First-principles data

| Crystal | Space group | Case | Method | Remark | Result |
|---|---|---|---|---|---|
| orthorhombic barium strontium platinum germanide (BaSrPt₂Ge₆) | Amm2 | -1% uniaxial deformation along [001] | PBEsol | without LO-TO splitting | ω_max(Γ) 239 cm⁻¹ |
| BeZnTe2 | Pmc21 | - | r2SCAN+D4 | doubtful: it includes the strain energy of another functional's geometry | E_f -0.50 eV atom⁻¹ |
| trigonal Ce₂N₂S | P3̄m1 | - | PBEsol | doubtful | hole effective mass mh* harmonically averaged over directions 1.160 m0 |
| La2Au3Ag | Pmm2 | - | PBEsol | - | volume 23.4 Å^3/atom |
| monoclinic Hg₂Zn₂Se₃Te | Cm | biaxial ε∥ = -2.4%, (001) plane | Stillinger-Weber (force field) | - | lowest zone-center optical phonon frequency (negative if imaginary) 51.86 cm⁻¹ |
| trigonal Zn₂Hg₄Se₅Te | P3m1 | - | PET-OMAD-S (machine-learned potential) | - | lowest zone-center optical phonon frequency (negative if imaginary) 16.09 cm⁻¹ |
| Ba2SrPbS4 | P2/m | - | vdW-DF-cx | - | E_f -2.03 eV atom⁻¹ |
| Cd3HgBi4As4 | P3m1 | - | PBEsol | - | elastic tensor component C33 58.25 GPa; elastic tensor component C44 23.47 GPa; max. Γ phonon freq. (computed cell) 154.9 cm⁻¹; E_mix (ref. HgBiAs and CdBiAs, both P3m1) 0.966 meV per atom; ν (Hill average) 0.321; polycrystalline longitudinal elastic wave velocity vl 2.777 km/s |